Calculated properties

We ran DD-PBE0 on HSE06 geometries on an Ir interstitial in GaN (charge +2, spin 1/2, about Cs symmetry, nucleus: Ga with 4 N at 1.92 to 1.96 Å, 5.45 Å from the atom with the most spin) (remark: this charge is never the stable one; the isotropic part lacks core polarization) and found that its A_iso(⁶⁹Ga) is 4.91 MHz and its axial hyperfine coupling constant b of ⁶⁹Ga (with A∥ = a + 2b) is 2.10 MHz.